Computed values

MoB4 (Immm), neutral H_i defect, 40-atom cell, B-rich | PET-OMat-S (machine-learned potential) | energy of formation 1.30 eV
Cs2O, (11-20)-cut slab, about 8 Å thick, with Rb for the outermost Cs | PBE+D3(BJ) | EA 1.46 eV
BiSbSe3 (C2/m), two-dimensional structure, 2 layers | PBE+D3(BJ) | EA 4.89 eV
VMoN2 (P6_3/mmc), (10-10) slab, 12.1 Å film | PET-OMat-S (machine-learned potential) | γ_surf 2.28 J m⁻²
RuIr (P-6m2), (11-20) slab, 4.1 Å film | PBEsol | avg. NN distance r_NN 2.474 Å | film thickness (nucleus to nucleus) 2.483 Å | smallest interatomic separation 2.449 Å
Zr4NbC3N2 (Imm2) | PBEsol | volume 12.0 Å³ per atom
HfZrGe2O8 (I-4), Si_Ge defect (site 2 of 2), 1 in 4 | PBEsol | ΔE_sub -3.03 eV
alpha-quartz SiO2 (P3221), (0001) surface, 7.3 Å film | RPBE+D3 (remark: doubtful: it includes the strain energy of another functional's geometry) | γ_surf 2.25 J m⁻² [experiment: SiO2 (quartz, P3121): mean surface energy 0.78 J/m² (powder)]
B1 ZrN | PET-OMAD-S (machine-learned potential) | bulk modulus K 240 GPa [experiment: bulk modulus 248 GPa]
Sc3GaAl4N8 (R-3m), neutral Vac_N defect (next to 3 Al, 1 Ga and 2 Sc), 32-atom cell, from the pure elements | PBE | energy of formation 3.37 eV
Ba3Ac (P6_3/mmc), La_Ba defect, 1 in 18 | r²SCAN | ΔE_sub 0.22 eV
LiI (P63mc), (10-10) surface, 4.0 Å film | TPSS | ionization potential (IP) 6.70 eV [experiment: LiI (Fm-3m): ionisation energy 7.3 eV (photoemission threshold)]
HfTiSe4 (C2/m), sheet, 2 layers | PBE+D3(BJ) (remark: doubtful) | density of states within about 0.2 eV of the Fermi energy 0.162 states/eV per atom
FeSi-type RuSi (P213), (001) surface, 4.7 Å film | PBEsol | γ_surf 2.33 J m⁻²
tetragonal NaBH4 (P4_2/nmc), (001) slab, 5.8 Å film | PBEsol+D3(BJ) | γ_surf 0.31 J m⁻²
K2NaGaAs2 (C2/c), Pb_Ga defect, 1 in 4 | r²SCAN | a 9.507 Å | cell parameter along the b axis 15.00 Å | c lattice constant 6.730 Å | average of the 4 shortest interatomic distances from the doping site 2.826 Å | relative change in mean atomic volume 3.966 %
TeSe (C2) | PBEsol | smallest interatomic separation 2.660 Å
ZrTi2N3 (P2/m) | PBEsol | Zr–neighbour distance averaged over the 6 closest atoms 2.202 Å
Sn5Si3 (P-43m) | RPBE | volume 30.9 Å³ per atom
H4MgCdO4 (C2/m), two-dimensional structure, 2 layers | HSE06@PBE | ionization potential (IP) 5.38 eV
Ge2BiSb3Te8 (P1), B_Ge defect (site 2 of 2), 1 in 4 | PBE | a 4.406 Å | cell parameter along the b axis 7.497 Å | c lattice constant 13.92 Å | average of the 6 shortest interatomic distances from the doping site 3.067 Å | relative change in mean atomic volume 2.532 %
ZrSSe (P3m1) | PBE+D3(BJ) | a 3.686 Å | c lattice constant 5.886 Å | calculated density 4.850 g/cm^3 | avg. NN distance r_NN 2.598 Å | average layer-to-layer distance 5.886 Å
B4P2AsSb (Pmm2) | r²SCAN | a 3.368 Å | cell parameter along the b axis 6.745 Å | c lattice constant 4.794 Å | calculated density 4.603 g/cm^3 | avg. NN distance r_NN 2.031 Å | Sb–neighbour distance averaged over the 4 closest atoms 2.210 Å
corundum-type Lu2S3, (0001) slab, 12.0 Å film | AM05 | ionization potential (IP) 6.90 eV
Sn2SSe3 (P3m1), neutral Se vacancy (site 1 of 3), 24-atom cell, from the pure elements | PBE+D3(BJ) | energy of formation 1.34 eV
Ga7AlP6Sb2 (Pm) | PBEsol | a 9.457 Å | cell parameter along the b axis 3.951 Å | c lattice constant 9.458 Å
CoAl (C2/m), (010) slab, 3.9 Å film | PBE | workfunction 4.49 eV
Cd2SSe (P-4m2), Mn_Cd defect, 12.5% Mn | PBEsol | a 4.185 Å | c lattice constant 5.918 Å | average of the 4 shortest interatomic distances from the doping site 2.459 Å | relative change in mean atomic volume -2.125 %
Ga3Te4 (I4_1/amd) | PBE | density of states within about 0.4 eV of the Fermi energy 0.325 states/eV per atom
CuAg3Br4 (P-43m) | vdW-DF-cx | volume 28.1 Å³ per atom
Mg5In2 (C2/m) | r2SCAN+rVV10 | density of states within about 0.4 eV of the Fermi energy 0.332 states/eV per atom
Pd2Pt2GeSi3 (Pm) | PBEsol | calculated density 10.50 g/cm^3 | avg. NN distance r_NN 2.434 Å | a 5.600 Å | cell parameter along the b axis 3.553 Å | c lattice constant 6.038 Å | lattice parameter β (conventional cell) 90.30 deg